Simulation summary

[PBEsol ΔSCF on r2SCAN+rVV10 geometries] clean cubic TaN(100) in a distorted geometry, surface Ta atom (bonded to 5 N, and to I of the adsorbate; 0.5 Å below the adsorbate-free surface's top heavy atom; one of 4 alike) beside intact adsorbed HfI4, adsorption density 0.65 nm⁻² (remark: its lab check passed, but had no case like this; the thin slab distorts; the surface is metastable, as it has a lower form; the slab is probably too thin, so it may be 0.4 eV off): Ta 4f7/2 BE shift from the substrate signal = -0.21 eV